| crystal | case | theory | energy relative to the unstrained structure [meV/atom] | uniaxial stress (tension positive) [GPa] |
|---|---|---|---|---|
| rhombohedral bismuth telluride | +1.5% uniaxial strain parallel to [11-20] | GFN1-xTB (tight binding) | 0.603 | 0.381 |